- NH₂/NH-terminated β-Si₃N₄(0001) (6.0 and 6.0 nm⁻², respectively), etch step (*N)2Si(OH)2 + H3PO4(g) → (*N)Si(OH)2(OPO(OH)2)···*NH (H3PO4 adding across the Si-N back bond; once the site has reacted with 1 H2O; the site also has a dative bond to *NH2), simulation cell with a 1.50 nm² cross-section parallel to the surface: transition-state theory on HSE06-D3(BJ)//r²SCAN+rVV10 (remark: r2SCAN+rVV10 missed its lab check on barriers; a higher saddle may lie on the way) log10 of the rate constant (s⁻¹) from the adsorbed state at 25 °C -0.8, log10 of the rate constant (s⁻¹) from the adsorbed state at 250 °C 5.4, log10 of the rate constant (s⁻¹) from the adsorbed state at 600 °C 8.8
- bond-breaking step that turns adsorbed Si₂H₆ into adsorbed SiH₃SiH₂ plus hydrogen adatom on Si/Ti-terminated Ti₅Si₃(0001): harmonic transition-state theory on rev-vdW-DF2 (remark: this method missed its lab check on barriers; the program warned about an electronic state; the barrier may be too low, as DFT didn't follow the whole path; it probably has a faster way to split) log10 k_f(200 °C) in s⁻¹ 10.4, log10 k_f(300 °C) in s⁻¹ 10.9, log10 k_f(400 °C) in s⁻¹ 11.2, base-10 logarithm of the per-site reverse rate constant in s⁻¹ at 300 °C and unit coverages -0.6, log10 γ at 300 °C, γ = reaction probability per gas-surface collision 0.0
- Ge-substituted InSb (F-43m, 6.25% Ge occupancy on the Sb site, 9.0×10²⁰ cm⁻³), neutral dopant repeated periodically, cell clamped at the dopant-free r2SCAN+rVV10 lattice, SO coupling ignored: TASK on r²SCAN geometries (remark: not checked against measurements) rms hole–impurity matrix element times supercell volume at momentum transfer 0.68 Å⁻¹, 0.27 eV from the band edge 61 eV Å³
- the reaction CH3CH2OH* → CH2CH2OH* + H* on Mo(110) precovered with 3.6 PF3 per nm², 1.12 nm² cell: harmonic transition-state theory on optB88-vdW//rev-vdW-DF2 (remark: the same calculation in rev-vdW-DF2 missed its lab check on clean surfaces' barriers; any barrier to entering the layer is left out) log10 of the reactive sticking coefficient at 300 °C, neglecting site blocking by the layer 0.0
- amorphous indium gallium oxide with an atomic In:Ga ratio of 1:5, Ga atom (bonded to 4 O; 3.67 Å from the defect) at an O vacancy (charge 0; the missing O was bonded to 1 In and 2 Ga; nearest metals In at 1.8 Å, Ga at 1.8 Å, Ga at 3.0 Å, Ga at 3.1 Å and Ga at 3.5 Å): LAK on r²SCAN geometries (remark: such values missed their lab check; a learned potential made the glass; the sign means little, as η is near 1) C_Q (e²qQ/h) of ⁷¹Ga 19.1 MHz
- the reaction HCOOH* → CHOH* + O* on Ru(0001) precovered with 1.3 dmbd per nm², 1.59 nm² cell, dmbd: 2,3-dimethylbutadiene: harmonic transition-state theory on r²SCAN+rVV10//rev-vdW-DF2 (remark: the same calculation in rev-vdW-DF2 missed its lab check on clean surfaces' barriers; an adsorbed state may be short-lived) base-10 logarithm of the per-site reverse rate constant in s⁻¹ at 300 °C and unit coverages 0.9
- intergranular diffusion of S along the Σ5 (210)[001] symmetrical tilt boundary in fcc Ir: PBEsol (remark: the same calculation in r2SCAN missed its lab check) ΔE for moving the solute from its most stable bulk Ir site to the segregation site (negative = downhill) -1.89 eV
- TaN (tantalum(III) nitride) (space group P6̄2m), Si substitutional on N (SiN): r2SCAN net Bader charge of silicon -0.41 e, local magnetic moment on Si 0 Bohr magnetons, relaxation volume 13.3 Å3, shortest Si-Ta interatomic distance 2.26 Å, shortest Si-N interatomic distance 2.83 Å
- amorphous In-Ga-Zn oxide (In:Ga:Zn = 1:2:1), Zn atom (bonded to 4 O; 3.55 Å from the defect) at interstitial H (charge +1; as a hydroxyl; nearest metals Zn at 2.4 Å, Ga at 2.4 Å, In at 2.6 Å, In at 2.6 Å and In at 2.7 Å): LAK on r²SCAN geometries (remark: such values missed their lab check; a learned potential made the glass) zinc-67 quadrupolar coupling C_Q 16.4 MHz
- wet chemical oxidation of the Cd-Te bond in CdTe (cluster model Cd(OH)(H₂O)₂-TeH) by aqueous Br₂, microsolvated by 3 additional H2O, c(etchant) = 1 mol/L, oxidation in multiple steps: LC-ωPBE-D3(BJ)/SMD//B3LYP-D4 (remark: this method missed its lab check; in ωB97M-V/SMD it lies below a neighboring minimum, so is no barrier from that side; the vibrations don't confirm a saddle; a structure keeps a stray imaginary mode; includes the metal's uptake of water; the metal may hold too few waters) Gibbs energy of the fourth transition state relative to the separated reactants (Cd-Br forms and Cd-Te breaks, 25 °C) -161.4 kJ/mol
- polar orthorhombic (Pca21) HfO2 with Sr on 6.25% of the cation sites and compensating vacancies on 3.12% of the O sites, clamped to the polar phase's (111) plane at -2% biaxial strain, in its own lowest orientation, one quasi-random Hf30Sr2O62 cell: PBEsol (remark: not checked against measurements) energy relative to the polar o-phase (Pca2_1) film 0.0 meV per formula unit
- Ta(CH₃)₃Cl₂ + HI → Ta(CH₃)₃ClI + HCl (gas-phase protonolysis): CCSD(T)//ωB97X-D3(BJ) (remark: the same calculation in ωB97M-V missed its lab check on activation energies; its basis overbinds saddles with such heavy atoms, so the barrier is probably too low) 298 K activation enthalpy for the singlet channel measured from the separated-reactant asymptote 55.0 kJ/mol
- Al₇BN₈ (space group Cm), Ni interstitial (Niᵢ), atomically ordered alloy, growth limit most favourable to defect formation, nickel chemical potential of 0 eV measured from the element: r²SCAN with HSE06 band edges (remark: a lower state may be missing; not checked against measurements) formation energy at the VBM for charge state +2 -0.57 eV, formation energy at the VBM for charge state +1 0.05 eV, formation energy at the VBM for charge state 0 2.26 eV, formation energy at the VBM for charge state -1 7.12 eV, formation energy at the VBM for charge state -2 11.99 eV, formation energy at the VBM for charge state -3 17.48 eV
- amorphous Ga-Zn oxide (Ga:Zn = 2:1), Ga atom (bonded to 5 O; 3.73 Å from the defect) at interstitial H (charge -1; as H on metal; nearest metals Ga at 1.6 Å, Ga at 2.5 Å, Zn at 2.6 Å, Ga at 2.9 Å and Ga at 3.1 Å): r2SCAN (remark: such values missed their lab check; a learned potential made the glass; usually not the lowest form at this charge) C_Q (e²qQ/h) of ⁷¹Ga -15.8 MHz, electric field gradient asymmetry parameter 0.56
- anatase titanium(IV) oxide (space group I4₁/amd), N substitutional on O (NO), spin magnetic moments of 2 and 1 μB in charge states +3 and +2, respectively, metastable in charge state +2: HSE06 (remark: one charge is never the lowest (negative U); such values missed their lab check) E_rel (q = +3, from the q = +2 geometry) 1.38 eV, electron–phonon coupling strength (Huang–Rhys factor) in charge state +3, from the geometry of charge state +2 32, effective phonon energy at charge +3, +3/+2 configuration coordinate 39 meV, E_rel (q = +2, from the q = +3 geometry) 1.38 eV, electron–phonon coupling strength (Huang–Rhys factor) in charge state +2, from the geometry of charge state +3 30, effective phonon energy at charge +2, +3/+2 configuration coordinate 42 meV
- the gas-phase oxidative addition MoHCp(CO)2 + CH3CH2I → MoH(C2H5)CpI(CO)2: PBE0-D3(BJ)//ωB97X-D3(BJ) (remark: the same calculation in ωB97M-V missed its lab check on transition metals' reaction enthalpies) H(products) − H(reactants) at 298 K -134.7 kJ/mol
- partially Br-substituted Ge(110):H (one H per top Ge atom, 0.7 H nm⁻² exchanged for Br), reaction H(surface) + HBr(g) → Br(surface) + H2(g), simulation cell with a 1.36 nm² cross-section parallel to the surface: HSE06//r²SCAN+rVV10 (remark: r2SCAN+rVV10 missed its lab check on metals) cumulative average reaction energy up to this coverage, starting from zero -0.67 eV
- Cs adatom on free-standing single-layer 1H-MoS₂ with a 21.8° tilt boundary of 5- and 7-fold rings containing S-S bonds: r²SCAN+rVV10 (remark: not checked against measurements) permeation barrier across the sheet, referenced to the landing site 10.14 eV
- SiH₃SiHSiH₃ adsorbate on the silicon-terminated (101̄2) face of TaSi₂ already covered by 11.8 additional silicon atoms per square nanometer, 1.53 nm² of surface per periodic cell: rev-vdW-DF2 (remark: this method missed its lab check on clean surfaces) formation energy w.r.t. SiH₄(g) + H₂(g) -1.10 eV
- amorphous indium gallium oxide with an atomic In:Ga ratio of 2:1, O atom (bonded to 4 In; 3.82 Å from the defect) at interstitial H (charge +1; as a hydroxyl; nearest metals In at 2.5 Å, In at 2.5 Å, In at 2.6 Å, In at 2.9 Å and Ga at 3.0 Å): HSE06 on r²SCAN geometries (remark: such values missed their lab check; a learned potential made the glass) oxygen-17 quadrupolar coupling C_Q 4.67 MHz
- heavily carbon-doped GaSb (F-43m, 1.1×10²¹ dopant atoms/cm³ on 6.25% of the gallium sites), periodic doping with neutral atoms, cell held at the pristine r2SCAN+rVV10 size and shape: r2SCAN mean lattice strain Δa/a on cell relaxation -0.830 %, lattice strain Δa/a_0 normalised by the number of dopant atoms per unit volume -7.56 Å3
- amorphous indium zinc oxide with an atomic In:Zn ratio of 2:1, Zn atom (neighbours O at 1.94, 1.94, 1.97 and 1.99 Å; nearest metal Zn at 2.94 Å; 3.94 Å from the defect) at an O vacancy (charge +2; the missing O was bonded to 4 In; nearest metals In at 2.4 Å, In at 2.4 Å, In at 2.7 Å, In at 2.9 Å and Zn at 3.6 Å): HSE06 on r²SCAN geometries (remark: such values missed their lab check; a learned potential made the glass) zinc-67 quadrupolar coupling C_Q 22.1 MHz, electric field gradient asymmetry parameter 0.60
- hydroxylated α-Al₂O₃(0001) (15.3 bridging OH nm⁻²), reaction O-Zr(NEtMe)3* + H2O → O-Zr(NEtMe)2(OH)* + HNEtMe (co-reactant's ligand exchange; following O-H* + Zr(NEtMe)4 → O-Zr(NEtMe)3* + HNEtMe; the grafted Zr is bonded to one O and two OH of the surface), calculated in a cell of 1.37 square nanometers: HSE06-D3(BJ)//r²SCAN+rVV10 (remark: not checked against measurements) adsorption energy E_ads of the reactant (negative = exothermic) -0.60 eV, energy of the separated products relative to the separated reactants -0.61 eV, reaction energy from separated reactants to separated products at the most favorable site found -0.71 eV, energy change on going from infinitely separated reactants to surface-bound products, before any desorb -0.61 eV, desorption energy of the gas-phase product -0.01 eV
- baddeleyite (zirconium oxide), complex of an Al substitutional on Zr and the H interstitial (Al_Zr–Hᵢ), charge -1, spin 1/2, about C1 symmetry, nucleus: Zr with 7 O at 2.08 to 2.25 Å, 3.31 Å from the atom with the most spin: HSE06 (remark: hardly checked against measurements for such a metal; this charge is never the stable one; the orbital term is left out, and may be large; the isotropic part lacks core polarization) axial hyperfine parameter b of ⁹¹Zr (defined by A∥ = a + 2b) -4.80 MHz
- amorphous 2:3:1 indium-gallium-zinc oxide, O atom (bonded to 1 In, 1 Ga and 1 Zn at 1.84 to 2.07 Å), undefected host, quenched structure no. 8: r2SCAN (remark: such values missed their lab check; a learned potential made the glass) oxygen-17 quadrupolar coupling C_Q 5.66 MHz, electric field gradient asymmetry parameter 0.77
- amorphous In-Ga-Zn oxide (In:Ga:Zn = 2:1:2), Ga atom (bonded to 4 O; 3.55 Å from the defect) at interstitial H (charge -1; as a hydroxyl; nearest metals Zn at 2.4 Å, Zn at 2.5 Å, In at 2.7 Å, In at 2.9 Å and In at 3.0 Å): r2SCAN (remark: such values missed their lab check; a learned potential made the glass; it may ionize in a larger cell; metals trap two of the electrons, and in HSE06 such forms are almost never as stable as charge +1; includes a lasting rearrangement of the glass) C_Q (e²qQ/h) of ⁷¹Ga 19.4 MHz, electric field gradient asymmetry parameter 0.31
- SiH3SiHSiH3 adsorbed on Si-terminated CoSi2(111) precovered with 1.8 PF3 per nm², 1.12 nm² cell: optB88-vdW//rev-vdW-DF2 (remark: the same calculation in rev-vdW-DF2 missed its lab check on clean surfaces; an adsorbed state may be short-lived; a bond is so stretched that an adsorbate may be little more than its pieces) change in E_ads with respect to the pristine surface (positive = less strongly bound) 0.21 eV
- Al2SbAs (space group P-4m2), Zr on Al's site, an ordered alloy: DD-RSH-CAM (remark: spin-orbit coupling matters here, and is left out; less sure for a partly filled d or f shell; this method missed its lab check) (+/0) thermodynamic transition level above the valence band edge 0.97 eV, (+/0) thermodynamic transition level below the conduction band edge 0.46 eV
- cubic scandium(III) oxide, complex of an Al substitutional on Sc and a N substitutional on O (AlSc–NO), q = 0, point group C1: HSE06 at r²SCAN's lattice d(N–Al) at the defect 1.975 Å, mean separation of the defect's aluminum atom from 4 neighbouring oxygen atoms 1.981 Å
- cyclo[C(CH)CCHCHCH] adsorbed on Si-terminated ZrSi2(021) (axes c < a < b): optB88-vdW//rev-vdW-DF2 (remark: the same calculation in rev-vdW-DF2 missed its lab check) formation energy w.r.t. CH₄(g) + H₂(g) 5.84 eV
- OH-covered monoclinic HfO₂(1̄11) (2.3 terminal OH nm⁻², 2.3 bridging OH nm⁻²), band of the Hf-O stretch of OH bonded to two Hf (mixed with the bend of OH bonded to two Hf; the higher in wavenumber of 2 such; one mode per cell) at the reacting site before the step O-HfCl3* + H2O → O-HfCl2(OH)* + HCl (earlier: HfCl4 binds at O-H and loses Cl as HCl), cell covering 1.3 square nanometres: rev-vdW-DF2 (remark: such values missed their lab check in r2SCAN+rVV10; less sure, as it couples to atoms that were held) ω_harm 592 cm^-1
- GaN (P63mc) with Bi on 2.78% of the N sites (1.2×10²¹ cm⁻³), periodic array of neutral dopants, at the undoped r2SCAN lattice, no spin-orbit coupling: LAK on r²SCAN geometries (remark: not checked against measurements) calculated average energy of the next-to-lowest dopant band within the band gap, referenced to the valence-band maximum 1.43 eV, calculated E_min − E_VBM of the second-lowest impurity band in the gap 1.30 eV, calculated top of the next-to-lowest impurity band within the gap, referenced to the VBM 1.63 eV, filling fraction of the second-lowest in-gap impurity band 100 %, second-lowest in-gap impurity-band weight on Bi 34 %, Bi-neighbor share of the second-lowest in-gap impurity band 19 %